Computed values

At the r²SCAN + Landauer transport level, F solute at the fcc Rh Σ3 (112)[1-10] STGB (occupying Rh lattice sites, 1.41 solutes per nm²) (remark: this method missed its lab check on pure metals' clean boundaries; may not be converged) shows a specific resistance added to the clean boundary's of 0.063 fΩ m², a specific resistance of 0.430 fΩ m², a mean electron reflection probability of 49.9 % and a Landauer conductance per area of 1.159 ×10¹⁵ S/m².
According to r2SCAN, Zn-Si co-doped wurtzite GaN with 16.7% Zn and 16.7% Si on the cation sites ((0001) film, -2% epitaxial strain, one Ga32Zn8Si8N48 SQS supercell) (remark: not checked against measurements) has a longitudinal sound speed along c at open circuit of 8.58 km/s.
At the r²SCAN-D4//ωB97X-D3(BJ) level, the reaction SiHBr2I(g) + e⁻ → SiHBrI⁻(g) + Br(g) (remark: not checked against measurements) shows a thermochemical threshold energy at 0 K of 1.24 eV.
According to r²SCAN on r²SCAN+rVV10 geometries, a surface Ru atom (bonded to O and 9 Ru, and to B of the adsorbate; 1.1 Å below the adsorbate-free surface's top heavy atom) beside intact adsorbed BH3 on 0.25 ML O(hcp)/Ru(0001)-(2×2) (surface coverage 0.99 nm⁻²) (remark: at best metastable, as a reacted form is lower) has a Bader charge of Ru (ground state) of 0.16 e and a Bader charge of Ru (with the core hole, counting its charge) of -0.16 e.